First-principles data

[DD-PBE0 on HSE06 geometries] α-Al2O3 [R-3c], Si on Al's site next to Zn on Al's site, charge -1, spin 1/2, about C1 symmetry, nucleus: Al with 6 O at 1.84 to 1.97 Å, 3.37 Å from the atom with the most spin (remark: this charge is never the stable one; the isotropic part lacks core polarization): ²⁷Al Fermi contact coupling A_iso = 16.3 MHz, ²⁷Al anisotropic hyperfine constant b (A∥ = a + 2b) = 1.08 MHz
[HSE06] w-aluminium nitride, Co substitutional on Al, charge -1, spin 3/2, about C3v symmetry, nucleus: Al with 4 N at 1.86 to 1.90 Å, 3.07 Å from the atom with the most spin, mean of 3 alike (remark: the isotropic part lacks core polarization): ²⁷Al Fermi contact coupling A_iso = 0.94 MHz, ²⁷Al anisotropic hyperfine constant b (A∥ = a + 2b) = 0.65 MHz